{"compound": "single Hf atom on free-standing monolayer 1H-MoS2 with a V_MoS6 vacancy complex (one Mo and its six S neighbours missing)", "method": "rev-vdW-DF2 on r²SCAN+rVV10 geometries", "remark": "the same calculation in r2SCAN+rVV10 missed its lab check; may not be converged; the empty opening is metastable", "energy relative to the free atom (at the transition state for passing through) [eV]": -8.62, "energy relative to an adatom on the pristine sheet (at the transition state for passing through) [eV]": -6.00}
{"compound": "Pb single atom on suspended monolayer h-BN containing a four-atom vacancy cluster (B + 3 nearest neighbours)", "method": "HSE06+rVV10 on r²SCAN+rVV10 geometries", "remark": "the same calculation in r2SCAN+rVV10 missed its lab check; the path didn't fully converge", "energy relative to the free atom (at the transition state for passing through) [eV]": 1.90, "energy relative to an adatom on the pristine sheet (at the transition state for passing through) [eV]": 2.41}
{"compound": "one O atom on free-standing monolayer h-BN with a single N vacancy", "system": "the relaxed defect's two sides differ, and one is called the upper", "method": "rev-vdW-DF2 on r²SCAN+rVV10 geometries", "remark": "r2SCAN+rVV10 missed the one such barrier measured; partly strain, at r2SCAN+rVV10's lattice constant", "energy relative to the free atom (at the transition state for passing through) [eV]": -9.17, "energy relative to ½ O2 (at the transition state for passing through) [eV]": -6.11, "energy relative to an adatom on the pristine sheet (at the transition state for passing through) [eV]": -7.23}
{"compound": "one Ta atom on free-standing monolayer 1H-MoS2 with one S vacancy in the upper face", "method": "HSE06+rVV10 on r²SCAN+rVV10 geometries", "remark": "the same calculation in r2SCAN+rVV10 missed its lab check", "energy relative to the free atom (at the transition state for passing through) [eV]": -2.72, "energy relative to an adatom on the pristine sheet (at the transition state for passing through) [eV]": 0.21}
{"compound": "one Mo atom on free-standing pristine monolayer GaS", "method": "RPBE on r²SCAN+rVV10 geometries", "remark": "the same calculation in r2SCAN+rVV10 missed its lab check; the top is a crossing of two electronic states; the highest hop lies on one face, not in the crossing", "energy relative to the free atom (at the transition state for passing through) [eV]": 0.12}
{"compound": "one W atom on free-standing monolayer 1H-WSe2 with O in place of one Se of the upper face", "method": "RPBE on r²SCAN+rVV10 geometries", "remark": "the same calculation in r2SCAN+rVV10 missed its lab check; the top is a crossing of two electronic states", "energy relative to the free atom (at the transition state for passing through) [eV]": -0.37, "energy relative to an adatom on the pristine sheet (at the transition state for passing through) [eV]": 0.22}
{"compound": "Ir single atom + 2 V_S (adjacent, both top layer) in free-standing 1H-WS2 monolayer", "method": "RPBE on r²SCAN+rVV10 geometries", "remark": "the same calculation in r2SCAN+rVV10 missed its lab check; the highest hop lies on one face, not in the crossing", "energy relative to the free atom (at the transition state for passing through) [eV]": -1.16, "energy relative to an adatom on the pristine sheet (at the transition state for passing through) [eV]": 0.90}
{"compound": "one Mo atom on free-standing single-layer h-BN with a tetravacancy (one N and its three neighbours) where O replaces each of the 6 rim atoms", "method": "RPBE on r²SCAN+rVV10 geometries", "remark": "the same calculation in r2SCAN+rVV10 missed its lab check; the top is a crossing of two electronic states", "energy relative to the free atom (at the transition state for passing through) [eV]": 1.48, "energy relative to an adatom on the pristine sheet (at the transition state for passing through) [eV]": 1.36}